We ran HSE06 on V_Si[0] (site 6 of 8) in GeSi4C2 (No. 8) (42-atom cell) and found that its DOS near E_F (about ±0.4 eV) is 0.133 states/eV per atom.
We ran HSE06 on Hf2Mo2C3Si (No. 156) and found that its DOS near E_F (about ±0.4 eV) is 0.320 states/eV per atom.
We ran r2SCAN on Se_P in U2PN2 (No. 164) (1 in 6) and found that its DOS near E_F (about ±0.4 eV) is 0.877 states/eV per atom, its spin polarisation near the Fermi level is 83.49 %, its total magnetization of the cell is 19 Bohr magnetons and its highest spin moment of any atom is 1.623 Bohr magnetons.
We ran optPBE-vdW on Ru_Fe[0] (site 1 of 3) in Sr4RuFe3O12 (No. 123) (40-atom cell) (remark: doubtful: the cells may be in different spin or electronic states, so their differences needn't come from the stated change) and found that its DOS near E_F (about ±0.4 eV) is 0.483 states/eV per atom, its spin polarisation near the Fermi level is 28.84 % and its total magnetization of the cell is 25.34 Bohr magnetons.